We ran PBEsol+DMFT on Mg7CoGe6O21 (No. 2) (dopants close together) and found that its largest lasting moment of a d shell in the paramagnet is 1.004 μB and its largest instantaneous moment of a d shell is 1.540 μB.
When a LaO2(010) slab (No. 38) (3.7 Å thick) is calculated with HSE06, the calculated band gap is 3.7 eV.